crystal & symmetry & case & theory & remark & result \\
\hline
(001)-oriented Ta1 Ti2 Tl1 surface & P4/mmm, #123 & - & DFT-r2SCAN & on the Ti side of (001), nearest to Ti & barrier to splitting adsorbed H2O in r2SCAN 0.14 eV; transition-state energy for splitting H2O in r2SCAN -0.688 eV \\
(111)-oriented Al1 Au1 Ni2 surface & P4/mmm, #123 & - & DFT-r2SCAN & on (111), O next to Al, H to Al and Ni & barrier to splitting adsorbed H2O in r2SCAN 0.48 eV; transition-state energy for splitting H2O in r2SCAN -0.023 eV \\
(11-22)-oriented N1 Si3 Ta5 surface & P6$_3$/mcm, #193 & - & DFT-r2SCAN & on (11−22), O next to Ta, H to N and Ta & barrier to splitting adsorbed H2O in r2SCAN 0.41 eV; transition-state energy for splitting H2O in r2SCAN -0.573 eV \\
TiNi4Ga3 & Im-3m & (110) surface & DFT-r2SCAN & on the TiNi2Ga side of (110), O next to Ti, H to Ni and Ti & barrier to splitting adsorbed H2O in r2SCAN 0.37 eV; transition-state energy for splitting H2O in r2SCAN -0.686 eV; energy of H2O's fragments side by side in r2SCAN -1.75 eV \\
(101)-oriented Bi3 In2 K1 surface & P-42$_1$m, #113 & - & DFT-r2SCAN & on (101), next to Bi and K & barrier to splitting adsorbed H2O in r2SCAN 1.19 eV; barrier to splitting gaseous H2O in r2SCAN 0.63 eV; energy of H2O's fragments side by side in r2SCAN 0.44 eV; transition-state energy for splitting H2O in r2SCAN 0.632 eV \\
(100)-oriented B4 Mo1 Ta2 Ti3 surface & Amm2, #38 & - & DFT-r2SCAN & on the TiTa2Mo side of (100), O next to Ta and Ti, H to Mo and Ti & barrier to splitting adsorbed H2O in r2SCAN 0.04 eV; transition-state energy for splitting H2O in r2SCAN -0.996 eV \\
Ni3Si & Pm-3m & (111) surface & DFT-r2SCAN & on (111), next to Ni & barrier to splitting adsorbed H2O in r2SCAN 0.80 eV; barrier to splitting gaseous H2O in r2SCAN 0.35 eV; energy of H2O's fragments side by side in r2SCAN -0.84 eV; transition-state energy for splitting H2O in r2SCAN 0.354 eV \\
(103)-oriented Hf1 N2 Ti2 surface & Immm, #71 & - & DFT-r2SCAN & on (103), O nearest to Ti, H to Hf & barrier to splitting adsorbed H2O in r2SCAN 0.30 eV; transition-state energy for splitting H2O in r2SCAN -0.431 eV \\
(112)-oriented Be3 Pd1 surface & I4/mmm, #139 & - & DFT-r2SCAN & on (112), O next to Be, H to Pd & barrier to splitting adsorbed H2O in r2SCAN 0.67 eV; transition-state energy for splitting H2O in r2SCAN -0.003 eV \\
(301)-oriented Ni5 Rh4 surface & I4/mmm, #139 & - & DFT-r2SCAN & on (301), O next to Ni and Rh, H to Rh & barrier to splitting adsorbed H2O in r2SCAN 0.88 eV; barrier to splitting gaseous H2O in r2SCAN 0.38 eV; transition-state energy for splitting H2O in r2SCAN 0.379 eV \\
(0001)-oriented Ir3 Ru4 surface & P6$_3$/m, #176 & - & DFT-r2SCAN & on (0001), O next to Ru, H to Ir & barrier to splitting adsorbed H2O in r2SCAN 0.80 eV; barrier to splitting gaseous H2O in r2SCAN 0.15 eV; energy of H2O's fragments side by side in r2SCAN -1.03 eV; transition-state energy for splitting H2O in r2SCAN 0.152 eV \\
La4SbTe7 & P-4m2 & (001) surface & DFT-r2SCAN & on the first side of (001), O next to La, H to Te & barrier to splitting adsorbed H2O in r2SCAN 1.41 eV; barrier to splitting gaseous H2O in r2SCAN 0.62 eV; energy of H2O's fragments side by side in r2SCAN 0.41 eV; transition-state energy for splitting H2O in r2SCAN 0.622 eV \\
(001)-oriented Al3 Ta1 Zr4 surface & I4/mcm, #140 & - & DFT-r2SCAN & on (001), O next to Zr, H to Ta and Zr & barrier to splitting adsorbed H2O in r2SCAN 0.23 eV; transition-state energy for splitting H2O in r2SCAN -0.923 eV \\